CdZn₃HfSrSb₄ (Pm, no. 6)
functional: GGA-PBE
remark: doubtful: it includes the strain energy of another functional's geometry
mixing energy relative to SrHfZn₄Sb₄ and SrHfCd₄Sb₄ in the P2/m structure: 3.518 meV/atom

SrHfZn2Cd2Sb4 (P2/m)
functional: LAK
remark: doubtful: it includes the strain energy of another functional's geometry
mixing energy relative to SrHfZn₄Sb₄ and SrHfCd₄Sb₄ in the P2/m structure: 3.819 meV/atom